With hybrid DFT (HSE06), we obtain for BiCsNa2 (#225) a calculated smallest direct gap of 0.508 eV.

Calculations on HgMgTe2 (#156) (under 3 GPa pressure) with HSEsol yield a calculated smallest direct gap of 1.110 eV.

Calculations on Ga3InSTe3 (#156) with HSE06+D3 yield a calculated smallest direct gap of 1.303 eV.

Calculations on Lu5O9Y (#156) (cell parameters taken from La5YO9) with hybrid DFT (HSE06) yield a calculated smallest direct gap of 4.277 eV.

Calculations on Cd6SSe2Te3 (Pm) with HISS yield a calculated smallest direct gap of 1.637 eV and a hole mass (harmonic mean over directions) of 0.289 m_e.

Calculations on CaNb2O6 (calcium metaniobate) (#12) with DFT (PBEsol) yield a calculated smallest direct gap of 3.673 eV.

With HSE06+D3(BJ), we obtain for CdS3Sn (#148) (cell parameters taken from ZnSnS3) a calculated smallest direct gap of 2.222 eV.

With HISS, we obtain for Cd4MgSe5 (#160) ((0001) plane strained biaxially by +1.2%) a calculated smallest direct gap of 2.129 eV, an energy relative to the unstrained cell of 2.352 meV/atom and a mean in-plane stress, positive in tension of 1.111 GPa.

With DD-RSH-CAM, we obtain for Al2LuO6Y (#148) (cell parameters taken from YScAl2O6) a calculated smallest direct gap of 8.357 eV.

With DD-RSH-CAM, we obtain for Cs2SrI3Cl (Immm) a calculated smallest direct gap of 6.599 eV.

Calculations on Ca2LiPSe (#123) ((001) plane strained biaxially by -4.5%) with DFT (PBEsol) yield a calculated smallest direct gap of 1.147 eV.

With HISS, we obtain for cubic boron arsenide (#216) (ε_[001] = -3%, uniaxial) a calculated smallest direct gap of 4.195 eV, an energy relative to the unstrained cell of 10.93 meV/atom and a uniaxial stress, positive in tension of -8.607 GPa. When unstrained BAs (F-43m) is measured, the smallest direct gap is 4.12 eV (298 K, ellipsometry).